* C16H15ClN4O2 (P-1): HSE06 hybrid DFT calculated minimum direct energy gap 2.75 eV, calculated band gap in the presence of spin-orbit coupling 2.75 eV
* MnRuPdAl (F-43m): r2SCAN meta-GGA ΔEf -0.58 eV/atom
* TiVMoO6 (P42nm): r2SCAN+U me* 2.70 m0
* tetragonal intermetallic Ti4CuZn3 (P4/mmm): r2SCAN meta-GGA total magnetic moment per atom 0.00 Bohr magnetons per atom
* monoclinic KBiSnS3 (potassium bismuth tin sulfide) (P21/m): r2SCAN+rVV10 me* 0.42 m0
* Ca8CuSn2 (C2/m): r2SCAN meta-GGA interband imaginary permittivity ε″ at 3 eV 8.0, interband imaginary permittivity ε″ at 5 eV 4.2
* monoclinic InTeI (P21/c): r2SCAN+rVV10 elastic stiffness constant C44 9.2 GPa, elastic stiffness constant C55 10.7 GPa, elastic stiffness constant C66 5.6 GPa, elastic stiffness constant C15 -4.3 GPa, elastic stiffness constant C25 -2.6 GPa, elastic stiffness constant C35 -1.0 GPa
* tetragonal Mn3P (manganese phosphide) (I-4): r2SCAN meta-GGA total magnetic moment per atom 0.00 Bohr magnetons per atom
* monoclinic intermetallic SrPdSn (P21/c): r2SCAN meta-GGA reflectance at a wavelength of 450 nm 44 %, reflectance at a wavelength of 550 nm 54 %, reflectance at a wavelength of 633 nm 58 %, reflectance at a wavelength of 650 nm 57 %
* orthorhombic intermetallic FeNi5Al2 (Pbam): r2SCAN meta-GGA total magnetic moment per atom 0.51 Bohr magnetons per atom
* monoclinic CaBiCoO5 (calcium bismuth cobalt oxide) (P21/c): r2SCAN+U per-atom electron population of the occupied O(2p) states 5.1, mean energy of the filled oxygen 2p states measured from the valence band edge -2.24 eV
* rhombohedral BiCuS2 (bismuth copper sulfide) (R-3m): r2SCAN shifted to the HSE06 gap+SOC calculated offset of the absorption onset above the band gap 0.83 eV, absorption threshold for vertical transitions at α = 10 μm⁻¹ 2.34 eV, absorption coefficient at 589 nm from direct transitions 4.4 per μm, maximum theoretical PV efficiency for a 0.5-micrometer-thick absorber (direct absorption only) 11.6 %
* Ca6PtAg5 (Cmmm): r2SCAN meta-GGA unscreened plasma energy of the conduction electrons 5.52 eV, smallest eigenvalue of the unscreened plasma frequency tensor 5.45 eV, lowest plasmon energy ħω_pl 10.43 eV, −Re(ε)/Im(ε) at a wavelength of 633 nm 1.2, opaque-surface solar absorptance α_sol 31 %, visible light transmittance of a 10 nm film 50 %
* BaV2O4(SeO3)2·H2O (P21/c): r2SCAN meta-GGA ⟨q_Bader⟩(Ba) 1.72 e, ⟨q_Bader⟩(V) 2.32 e, ⟨q_Bader⟩(H) 0.62 e, ⟨q_Bader⟩(Se) 2.09 e, ⟨q_Bader⟩(O) -1.07 e
* triclinic C16H17N3O4 (P-1): r2SCAN+rVV10 ΔEf -0.14 eV/atom
* trigonal MgHfCl6 (magnesium hafnium chloride) (P-31c): r2SCAN+rVV10 convex hull distance ΔE_hull 0.0 meV atom⁻¹, cohesive energy of the solid 4.26 eV/atom, mass density 3.43 g/cm3, ΔEf with SOC -2.207 eV/atom
* Cs2LiVF6 (C2/m): r2SCAN+U shifted to the HSE06 gap static refractive index n(0) 1.50, ion-clamped dielectric constant 2.25, index of refraction at 589 nm 1.51, birefringence Δn at long wavelengths 0.017, birefringence at a wavelength of 589 nm 0.018, Abbe number (νd) 82
* monoclinic CuPuSnS3 (copper plutonium tin sulfide) (P21/m): HSE06 hybrid DFT calculated minimum direct energy gap 1.72 eV
* monoclinic HfTeO5 (C2/c): r2SCAN meta-GGA n-type DOS effective mass 0.63 m0, NC (300 K) 1.2e+19 per cm³, CB1–CB2 separation 1.93 eV, hole effective mass mh* 2.1 m0, effective hole mass for density of states calculations 2.3 m0, effective DOS Nv (T = 300 K) 8.5e+19 per cm³
* monoclinic Sr8Sn2Si (strontium tin silicide) (C2/m): r2SCAN meta-GGA bulk modulus K 23 GPa
* orthorhombic Y2CuInTe4 (yttrium copper indium telluride) (Cmcm): r2SCAN+rVV10 energy separation between the two highest valence bands 0.03 eV
* rhombohedral SnGeSb2 (R-3m): r2SCAN+rVV10 EFG tensor eigenvalue Vzz for Sn -1.11 ×10²¹ V/m², EFG asymmetry parameter η at the Sn site 0.00, EFG tensor eigenvalue Vzz for Ge 0.19 ×10²¹ V/m², EFG asymmetry parameter η at the Ge site 0.00, magnitude of the Ge quadrupole coupling constant 0.913 MHz, maximum germanium nuclear quadrupole resonance (NQR) frequency 0.152 MHz
* Tl3Tb2HoS6 (C2/m): r2SCAN+rVV10 ΔEf -1.74 eV/atom
* Pt12In3Sb (P4/mmm), 121Sb Mössbauer spectrum: r2SCAN meta-GGA antimony isomer shift referenced to InSb 0.33 mm/s, Sb quadrupole coupling constant -0.43 mm/s, EFG tensor eigenvalue Vzz for Sb 0.98 ×10²¹ V/m², EFG asymmetry parameter η at the Sb site 0.00
* orthorhombic intermetallic Y3In2Al (Cmmm): r2SCAN meta-GGA ⟨q_Bader⟩(Y) 1.38 e, ⟨q_Bader⟩(In) -1.34 e, ⟨q_Bader⟩(Al) -1.44 e
* C7H9NO6S (P-1): r2SCAN+SOC valence-band spin splitting Δv 0.00 meV, spin-splitting coefficient αVB 0.00 eV Å, conduction band spin-splitting energy 0.00 meV, conduction-band spin-splitting coefficient α 0.00 eV Å
* monoclinic C14H8Cl2N4O2 (C2/m): r2SCAN+rVV10 hole effective mass at 4 degrees from the crystallographic a direction 35 m0
* monoclinic K2WO2F4 (C2/m): r2SCAN meta-GGA hole eff. mass (a direction) 10 m0, hole effective mass along the b axis 36 m0
* tetragonal Y2Cu4Ge3Si (P-4m2): r2SCAN meta-GGA mean imaginary part of the interband dielectric function from 800 to 2500 nm 28
* Ba2LaMoO6 (P21/c): r2SCAN+U molybdenum site moment 0.53 μ_B
* Li3Co2H9 (P63/mmc): r2SCAN meta-GGA energy separation between the two highest valence bands 0.00 eV
* cubic BaSrZrNbO6 (F-43m): r2SCAN meta-GGA λ_dip (reflectance) 670 nm, reflectivity at the dip 0.0 %